First-principles data

## reduced-density amorphous InGaZnO₄ (ρ = 5.24 g cm⁻³), O atom (neighbours Ga at 1.82 Å (which has 4 O), In at 2.16 Å (5 O), In at 2.19 Å (6 O); 3.47 Å from the defect) at an O vacancy holding one H (charge +1; as H on metal; the missing O was bonded to 1 In, 1 Ga and 1 Zn; nearest metals In at 2.1 Å, Zn at 2.4 Å, Ga at 3.3 Å, In at 3.5 Å and Zn at 3.7 Å)
r²SCAN results
remark: such values missed their lab check; a learned potential made the glass; includes a lasting rearrangement of the glass; the sign means little, as η is near 1
NQCC C_Q for ¹⁷O: -4.32 MHz
EFG tensor asymmetry: 0.99